[RPBE at r2SCAN's lattice] diamond cubic Si [Fd-3m], C on Si's site next to Ga on Si's site, charge -1, C3v symmetry, local vibrational mode: the highest of 2, 2-fold degenerate: harmonic wavenumber for a supercell of 64 lattice sites with single-k-point sampling = 637 cm-1
[r2SCAN on r2SCAN+rVV10 geometries] hydroxylated α-Al2O3(0001) surface with 15.3 bridging OH groups per nm², intact adsorbed ZnEt2, 0.73 nm⁻² coverage: E_vac(with adsorbate) − E_vac(without adsorbate) = 0.51 eV